Computed values

free-standing (100) slab of polar orthorhombic (Pca21) Hf0.5Zr0.5O2 with 4 cation layers, polar along c, Hf and Zr ordered in alternate layers, after adsorption of 2 H2O on each face of the 26 Å² cell
functional: one-shot HSE06 on r2SCAN+rVV10 orbitals and geometries
remark: not checked against measurements
relative energy (references: bulk monoclinic P21/c and free H2O, 0 K): 69.2 meV per cation